Simulation summary

Compound  Case  Theory  Remark  Result
amorphous Ga-Zn oxide (Ga:Zn = 1:1)  Ga atom (bonded to 4 O; 2.50 Å from the defect) at interstitial H (charge -1; as a hydroxyl; nearest metals Zn at 2.4 Å, Ga at 2.5 Å, Ga at 2.6 Å, Zn at 2.6 Å and Ga at 2.9 Å)  HSE06 on r²SCAN geometries  such values missed their lab check; a learned potential made the glass; metals trap two of the electrons; the sign means little, as η is near 1  C_Q (e²qQ/h) of ⁷¹Ga 18.9 MHz
Ga2O3 in the amorphous phase  Ga atom (bonded to 4 O; to 5 O without the defect; 2.31 Å from the defect) at an O vacancy (charge 0; the missing O was bonded to 3 Ga; nearest metals Ga at 1.4 Å, Ga at 1.7 Å, Ga at 2.3 Å, Ga at 3.3 Å and Ga at 3.4 Å)  r2SCAN meta-GGA  such values missed their lab check; a learned potential made the glass; includes a lasting rearrangement of the glass  C_Q (e²qQ/h) of ⁷¹Ga 33.1 MHz; electric-field-gradient (EFG) asymmetry η 0.42
amorphous Ga-Zn oxide (Ga:Zn = 5:1)  Ga atom (bonded to 4 O; 3.22 Å from the defect) at interstitial H (charge -1; as H on metal; nearest metals Ga at 1.6 Å, Ga at 2.7 Å, Ga at 3.2 Å, Ga at 3.2 Å and Zn at 3.4 Å)  HSE06 on r²SCAN geometries  such values missed their lab check; a learned potential made the glass; usually not the lowest form at this charge; includes a lasting rearrangement of the glass  C_Q (e²qQ/h) of ⁷¹Ga 14.0 MHz
amorphous In-Ga-Zn oxide (In:Ga:Zn = 1:4:1)  Ga atom (bonded to 5 O; 3.87 Å from the defect) at an O vacancy holding two H (charge 0; as two H on metals; the missing O was bonded to 1 In, 1 Ga and 2 Zn; nearest metals Zn at 1.9 Å, Zn at 2.0 Å, In at 2.2 Å, Ga at 2.3 Å and Ga at 3.6 Å)  r2SCAN meta-GGA  such values missed their lab check; a learned potential made the glass; includes a lasting rearrangement of the glass  C_Q (e²qQ/h) of ⁷¹Ga 14.3 MHz; electric-field-gradient (EFG) asymmetry η 0.78
amorphous In-Ga-Zn oxide (In:Ga:Zn = 1:2:1)  Ga atom (bonded to 4 O; 3.17 Å from the defect) at an O vacancy holding one H (charge -1; as H on metal; the missing O was bonded to 1 In, 1 Ga and 1 Zn; nearest metals Ga at 1.8 Å, Zn at 2.1 Å, In at 2.6 Å, Zn at 3.0 Å and Ga at 3.2 Å)  LAK on r²SCAN geometries  such values missed their lab check; a learned potential made the glass; it may ionize in a larger cell; metals trap two of the electrons, and in HSE06 such forms are almost never as stable as charge +1  C_Q (e²qQ/h) of ⁷¹Ga -12.6 MHz
In-Ga-O in the amorphous phase (In:Ga at. ratio 1:5)  Ga atom (bonded to 4 O; 3.87 Å from the defect) (the lower in coupling of 2 such) at an O vacancy (charge +2; the missing O was bonded to 3 Ga; nearest metals Ga at 1.8 Å, Ga at 1.9 Å, Ga at 3.3 Å, Ga at 3.5 Å and Ga at 3.6 Å)  LAK on r²SCAN geometries  such values missed their lab check; a learned potential made the glass; includes a lasting rearrangement of the glass  C_Q (e²qQ/h) of ⁷¹Ga -24.0 MHz